formula  space group  system  theory  result
B2 NiMn  Pm-3m  at 5 GPa  DFT (PBEsol)  electronic DOS in a window of about ±0.2 eV centered on the Fermi energy 0.780 states/eV per atom; mean Fermi velocity ⟨v_F⟩ 3.512 10⁵ m/s; spin polarization around the Fermi energy -62.23 %; largest single-site spin moment (m_max) 3.385 Bohr magnetons; Drude ħω_p (rms average over x, y and z) 5.667 eV; free-carrier plasma energy in the ab plane 5.661 eV
Al3Cu  C2/m  -1.2% uniaxial strain parallel to [100]  DFT (PBE)  electronic DOS in a window of about ±0.2 eV centered on the Fermi energy 0.339 states/eV per atom